{"formula": "α-cristobalite SiO2(101) (4.9 single silanols per nm²) with adsorbed NF3", "case": "molecular adsorption, coverage 0.61 nm⁻²", "xc": "RPBE-D3//r2SCAN+rVV10", "remark": "the same calculation in r2SCAN+rVV10 missed its lab check", "adsorption energy (negative if bound) [eV]": -0.11}
{"formula": "HCl adsorbed on Si(100)-(2×1), with one OH and one H on each dimer, and every OH on the same side of the row", "case": "coverage 0.85 per nm², intact", "xc": "RPA+rSE@PBEsol//r2SCAN+rVV10", "remark": "not checked against measurements", "adsorption energy (negative if bound) [eV]": -0.47}
{"formula": "SiMe4 adsorbed on amorphous Al2O3 with 7.2 OH per nm²", "case": "molecular adsorption, coverage 0.90 nm⁻²", "xc": "ωB97M-V//r2SCAN+rVV10", "remark": "not checked against measurements; one small patch, and a learned potential made the glass; the surface is metastable, as it has a lower form", "adsorption energy (negative if bound) [eV]": -0.60}
{"formula": "SiH3 on fluorinated monoclinic HfO2(-111) with 18.3 F/nm²", "case": "molecular adsorption, coverage 0.76 nm⁻²", "xc": "r2SCAN+rVV10", "remark": "not checked against measurements; the surface is metastable, as it has a lower form; a bond of the surface opens", "adsorption energy (negative if bound) [eV]": -0.92}
{"formula": "SiHF3 adsorbed on Ru(0001)", "xc": "rev-vdW-DF2", "remark": "this method missed its lab check", "adsorption energy (negative if bound) [eV]": -0.21, "formation energy (against HF(g), SiH4(g) and H2(g)) [eV]": -4.12}